First-principles data

clean Si(001)-(2×1) under −3.0% biaxial strain, reaction SiHCl3(g) → SiHCl2* + Cl* (dissociative adsorption; the two halves go to the two atoms of one dimer) at whichever two nearby dimer atoms give the lowest path (bare Si and bare Si), 2.22 nm² slab cell; rev-vdW-DF2//r²SCAN+rVV10 (remark: not checked against measurements); adsorption energy before reaction (negative if bound): -0.41 eV; reaction energy (from the separated reactants to the product): -2.25 eV
an O vacancy in a stack of monoclinic HfO2(010) between TiN(001) electrodes, 2.0 Å from the electrode's outer plane at interface 1, at a site bonded to 3 Hf + 1 Ti, 9.4×10¹³ per cm²; HSE06 (remark: one site in one model); number of Bader electrons that the electrode gains from the defect: 0.26
amorphous In-Ga-Zn oxide (In:Ga:Zn = 1:1:4), O atom (neighbours Zn at 1.91 Å (which has 4 O), Zn at 1.93 Å (4 O), Zn at 2.02 Å (3 O), Zn at 2.14 Å (3 O); 2.83 Å from the defect) at an O vacancy (charge 0; the missing O was bonded to 4 Zn; nearest metals Zn at 1.7 Å, Zn at 1.9 Å, Zn at 1.9 Å, Zn at 3.0 Å and In at 3.4 Å), 1 eV broadening, energy scale calibrated to ZnO's measured peak; r²SCAN with a full core hole (remark: such values missed their lab check; a learned potential made the glass); onset of the O K-edge absorption (where the cross-section reaches 0.25 Mb): 531.64 eV; centroid of the O K-edge absorption (over 528 to 548 eV): 538.59 eV; peak energy of the O K-edge absorption (1st of 2 peaks): 536.0 eV; peak energy of the O K-edge absorption (2nd of 2 peaks): 543.2 eV
MoO2Cl2 + SiH4 → MoO(SiH3)(OH)Cl2 (addition, gas phase); transition-state theory with Eckart tunneling on PW6B95-D3(BJ)//ωB97X-D3(BJ) (remark: not checked against measurements; may be far slower at low pressure); log10 of the rate constant in cm³ molecule⁻¹ s⁻¹ (100 °C, high-pressure limit): -36.5; log10 of the rate constant in cm³ molecule⁻¹ s⁻¹ (200 °C, high-pressure limit): -31.7; log10 of the rate constant in cm³ molecule⁻¹ s⁻¹ (300 °C, high-pressure limit): -28.5; log10 of the rate constant in cm³ molecule⁻¹ s⁻¹ (400 °C, high-pressure limit): -26.1
reaction of adsorbed Ti(NH)Br to give adsorbed Ti(HBr)N on a slab of TiN(100) terminated by N/Ti; harmonic transition-state theory on optB88-vdW//rev-vdW-DF2 (remark: the same calculation in rev-vdW-DF2 missed its lab check on barriers); log10 of the forward rate constant in s⁻¹ (200 °C): -18.8; log10 of the forward rate constant in s⁻¹ (300 °C): -13.2; log10 of the forward rate constant in s⁻¹ (400 °C): -9.2; log10 of the backward rate constant in s⁻¹ (300 °C): 12.1
amorphous In-Ga-Zn oxide (In:Ga:Zn = 1:1:2), O atom (bonded to 2 In and 1 Ga; 3.12 Å from the defect) at an O vacancy (charge 0; the missing O was bonded to 2 Ga and 1 Zn; nearest metals Ga at 1.6 Å, Ga at 1.6 Å, Zn at 2.4 Å, Zn at 3.2 Å and Zn at 3.6 Å); HSE06 on r²SCAN geometries (remark: such values missed their lab check; a learned potential made the glass); quadrupole coupling C_Q of ¹⁷O: 5.85 MHz
W [Im-3m], Os on W's site at the top of the slip by 1/2[1-11] on (110); r²SCAN; Bader charge of Os (on the site nearest the fault plane): -1.11 e; distance from Os to its nearest atom (on the site nearest the fault plane): 2.653 Å; Bader charge of Os (far from the fault): -1.16 e; distance from Os to its nearest atom (far from the fault): 2.75 Å; relaxation volume (far from the fault): -1.6 Å³
the aqueous cleavage of the Si-F bond of SiH(SiH3)2-F (a cluster model of silicon after a halogen's etch) by water (helped by HF), 3 further explicit waters, etchant at 1 mol/L, direct path with no adduct; PBE0-D3(BJ)/SMD//B3LYP-D4 (remark: this method missed its lab check); Gibbs energy of the reactant complex relative to the separated reactants (25 °C): 29.2 kJ/mol; Gibbs energy of the transition state relative to the separated reactants (Si-O forms, Si-F breaks and 5 H transfers, 25 °C): 66.4 kJ/mol; Gibbs energy of the product complex relative to the separated reactants (25 °C): 37.7 kJ/mol
amorphous Al2O3 film on amorphous InGa3Zn2O8, Zn atom (bonded to 4 O at 1.89 to 2.19 Å; 2.9 Å from the defect's centre; 0.4 Å into the amorphous InGa3Zn2O8 from the interface) at an O vacancy with added 2 H (charge +4; 1.1 Å into the amorphous Al2O3 from the interface) in a stack; HSE06 (remark: one small model of the interface; includes a wider rearrangement of the stack; atoms move off their sites; the passivant doesn't stay bonded at the defect); intrinsic-atomic-orbital (IAO) charge of Zn (ground state): 1.54 e
gaseous WH3Cp; ωB97M-V//ωB97X-D3(BJ) (remark: a ground state's spin is unsure; strong spin-orbit coupling is left out); energy of the singlet relative to the triplet: 0.4 kJ/mol
Zr in place of one Al atom in the top plane of the Al/Sc-terminated Al3Sc(111) surface; BEEF-vdW on rescaled rev-vdW-DF2 geometries (remark: the same calculation in rev-vdW-DF2 missed its lab check on pure metals); substitution energy (Zr taken from solid Zr, Al returned to solid Al): 0.80 eV; segregation energy (from the like site 4.9 Å deep, negative if this site is favored): -0.32 eV
hydroxylated anatase TiO2(001) (4.7 terminal OH nm⁻²) after exchange of 0.8 OH nm⁻² for F, lateral cell area of 1.28 nm²; r²SCAN+rVV10; mean Bader charge (added F bonded to 1 Ti): -0.67 e; mean F-Ti bond length (added F bonded to 1 Ti): 1.805 Å
amorphous InGaZnO4 surface with an OH density of 6.9 nm⁻², reaction O-H* + Si2Cl6 → O-Si(SiCl3)Cl2* + HCl (first ligand exchange; SiCl3 = trichlorosilyl), 1.16 nm² slab cell; r²SCAN+rVV10 (remark: not checked against measurements; a more strongly bound state lies off this path; one patch of a glass that a learned potential made); adsorption energy before reaction (negative if bound): -1.35 eV
gas-phase dissociation dmbd → CH3C(CH2)C(CH)CH3 + H, parent molecule: 2,3-dimethyl-1,3-butadiene; ωB97M-V//ωB97X-D3(BJ) (remark: not checked against measurements); bond dissociation energy at 0 K: 4.77 eV
bare Ru(0001), reaction HfCl4 → HfCl3* + Cl* at a full inhibitor layer of iodoethane (bound by EtI → C2H4* + I* + ½ H2; 2.5 per nm²), less one molecule per cell,, 1.57 nm² cell, gas at 10 Pa; transition-state theory on rev-vdW-DF2//r²SCAN+rVV10 (remark: not checked against measurements; from a constrained structure, not a true saddle; the product can fall back, so it assumes a further step that takes 1 s; with estimated vibrations); log10 of the net rate per site in s⁻¹, ignoring competing reactions (150 °C): -0.7; log10 of the net rate per site in s⁻¹, ignoring competing reactions (250 °C): -0.5; log10 of the net rate per site in s⁻¹, ignoring competing reactions (350 °C): -0.3
amorphous SiO2 with 4.1 OH per nm², reaction O-H* + Mo(NMe2)4 → O-Mo(NMe2)3* + HNMe2 (Mo(NMe2)4 = tetrakis(dimethylamido)molybdenum) at a full inhibitor layer of acetic acid (bound by AcOH + OH* → C2H3O2* + H2O; 3.4 per nm²), 1.45 nm² cell, gas at 10 Pa; transition-state theory on rev-vdW-DF2//r²SCAN+rVV10 (remark: not checked against measurements; from a constrained structure, not a true saddle; one patch of a glass that a learned potential made; the slab has a lower form; with estimated vibrations); log10 of the net rate per site in s⁻¹, ignoring competing reactions (150 °C): -10.8; log10 of the net rate per site in s⁻¹, ignoring competing reactions (250 °C): -9.7; log10 of the net rate per site in s⁻¹, ignoring competing reactions (350 °C): -8.9
transformation of Sn(OH)3(OSnF(OH)2) into SnF(OH)3 and Sn(OH)4 by reaction with H2O under aqueous conditions, un-ionized molecules at 1 M in pure water, without explicit solvation; LC-ωPBE-D3(BJ)/SMD//B3LYP-D4 (remark: checked against only a few measurements); Gibbs energy of reaction at 25 °C: -7.5 kJ/mol
wurtzite GaN [P63mc], Ni on Ga's site; HSE06 (remark: this method missed its lab check on levels); zero phonon line (hole capture at charge -1): 1.71 eV; relaxation energy (hole capture at charge -1): 0.50 eV; mean phonon energy (hole capture at charge -1): 72 meV; lower bound on the Huang Rhys factor (hole capture at charge -1): 7.0; classical barrier to nonradiative capture (hole capture at charge -1): 0.72 eV; emission peak if radiative (hole capture at charge -1): 1.20 eV
bare (001) surface of monoclinic HfO2, reacted acetylacetone (enol) (split into C5H7O2 (on Hf) and H (on O)), areal coverage of 0.95 per square nanometer; r²SCAN on r²SCAN+rVV10 geometries (remark: the surface is metastable, as it has a lower form; other products may be lower); shift of the vacuum level by the adsorbate (relative to the adsorbate-free surface): -1.32 eV
amorphous In-Ga-Zn oxide (In:Ga:Zn = 4:2:3), O atom (of a hydroxyl; neighbours In at 2.23 Å (which has 5 O), In at 2.26 Å (6 O), In at 2.31 Å (5 O); H at 0.995 Å; 1.0 Å from the defect) at interstitial H (charge +1; as a hydroxyl; nearest metals In at 2.6 Å, In at 2.6 Å, In at 2.7 Å, Ga at 2.8 Å and In at 3.0 Å); LAK ΔSCF on r²SCAN geometries (remark: a learned potential made the glass; without the cell's charged background, about 0.2 eV higher per unit of positive charge); core-level O 1s binding-energy shift (relative to its element's mean in the defect-free film): 1.57 eV
gaseous 1,2,4,5-C6H2F4, name: 1,2,4,5-tetrafluorobenzene; ωB97X-D3(BJ); zero-point energy: 1.870 eV
gas-phase dissociative ionization e⁻ + BMe2(OEt) → BMe2 + OEt⁺ (rearranged) + 2 e⁻; CCSD(T)//ωB97X-D3(BJ) (remark: not checked against measurements); thermochemical threshold energy at 0 K: 12.21 eV
Fe [Im-3m], in shear on (001) along [100], other stresses relaxed; PBEsol (remark: this method missed its lab check; functionals differ widely for this metal); ideal shear strength (first peak of the true stress): 18.9 GPa; ratio of the ideal strength to the shear modulus: 0.142
reaction MoO2Cl2* + B* → MoO2Cl* + BCl* on the Mo(111) surface; RPBE//rev-vdW-DF2 (remark: this method puts whole depositions too far uphill); reaction energy (each species adsorbed separately): 0.01 eV
neutral Ru atom interacting with a neutral Os atom in vacuum, ΔE = E_pair − ΣE_atom, lowest electronic state identified; scalar-relativistic Hartree-Fock (remark: not checked against measurements; lacks spin-orbit coupling, which matters here); interaction energy (1.1 Å apart): 143.1 eV; interaction energy (1.2 Å apart): 87.19 eV; interaction energy (1.3 Å apart): 52.78 eV; interaction energy (1.4 Å apart): 32.08 eV; interaction energy (1.5 Å apart): 19.86 eV; interaction energy (1.6 Å apart): 12.85 eV
gas-phase reaction MgCp2 + NH3 → MgCp(NH2) + CpH; ωB97M(2)//PBE0-D3(BJ) (remark: not checked against measurements); reaction enthalpy at 298 K: 97.5 kJ/mol
gaseous SiH2(OEt), name: ethoxodihydridosilicon; ωB97M-V//ωB97X-D3(BJ); Si 3p share of the orbital emptied by vertical ionization: 59 %; O 2p share of the orbital emptied by vertical ionization: 14 %; Si 3s share of the orbital emptied by vertical ionization: 13 %; H 1s share of the orbital emptied by vertical ionization: 10 %; share of the orbital emptied by vertical ionization that lies outside the free atoms' occupied shells: 4 %; root-mean-square radius of the orbital emptied by vertical ionization: 1.6 Å
reaction Pt(cyclo[CH2CH2CHCHCH2CHCHCH])(CH3)2* → Pt(CH3)2* + cyclo[CH2CH2CHCHCH2CHCHCH]* on Si-terminated PtSi(011) (axes b < a < c); harmonic transition-state theory on rev-vdW-DF2 (remark: this method missed its lab check on barriers; the saddle is mainly another motion than the bond's breaking); log10 of the forward rate constant in s⁻¹ (200 °C): 2.7; log10 of the forward rate constant in s⁻¹ (300 °C): 4.6; log10 of the forward rate constant in s⁻¹ (400 °C): 5.9
AlN(0001) with 3/4 ML NH2 and 1/4 ML NH3 on the top-layer Al atoms, reaction Mo(CO)6 → Mo(CO)5* + CO, 1.00 nm² supercell, gas pressure 10 Pa; transition-state theory on ωB97M-V//r²SCAN+rVV10 (remark: r2SCAN+rVV10 missed its lab check on sticking probabilities; the polar slab has an unscreened field); log10 of the net rate per site in s⁻¹, ignoring competing reactions (150 °C): -10.4; log10 of the net rate per site in s⁻¹, ignoring competing reactions (250 °C): -8.3; log10 of the net rate per site in s⁻¹, ignoring competing reactions (350 °C): -6.9; log10 of the net rate per site in s⁻¹, ignoring competing reactions (450 °C): -5.9
an isolated pair of neutral He and Mo atoms, lowest electronic state found, relative to the separate atoms; scalar-relativistic ωB97M-V (remark: not checked against measurements); interaction energy (1.3 Å apart): 5.573 eV; interaction energy (1.4 Å apart): 3.808 eV; interaction energy (1.5 Å apart): 2.720 eV; interaction energy (1.6 Å apart): 2.046 eV; interaction energy (1.8 Å apart): 1.074 eV; interaction energy (2 Å apart): 0.630 eV
Ta-for-Cu substitution in amorphous Cu50Ta50, site average; r²SCAN (remark: not checked against measurements; a learned potential made the glass; only 1 site gave a value; sites were chosen for an easy hop of the host's atom); barrier to hop into a neighbouring Cu vacancy: 0.71 eV
oxygen vacancy in amorphous gallium–zinc oxide (Ga:Zn atomic ratio 2:1), site average; r²SCAN + transition-state theory (remark: a learned potential made the glass; not checked against measurements); log10 of the lowest-barrier hop's rate per second (charge +2, the vacancy moves, at 100 °C): 3.0; log10 of the lowest-barrier hop's rate per second (charge +2, the vacancy moves, at 250 °C): 5.9; log10 of the lowest-barrier hop's rate per second (charge +2, the vacancy moves, at 400 °C): 7.6